{"formula": "Tl2NiMnCl6", "sg": "P4/mmm, No. 123", "xc": "r2SCAN+U+rVV10", "magnetic moment [Bohr magnetons per atom]": 0.00}